BiNi9Mn2 in P4/mmm, No. 123 | r2SCAN | log moment slope with log volume: 0.75 | hydrostatic bulk modulus: 170 GPa